Simulation summary

| formula | case | theory | remark | E_m into a neighbouring V_Pd [eV] |
|---|---|---|---|---|
| substitutional Bi on the Pd site in amorphous Pd80Si20 | site-averaged | r2SCAN | not checked against measurements; a learned potential made the glass; sites were chosen for an easy hop of the host's atom | 0.22 |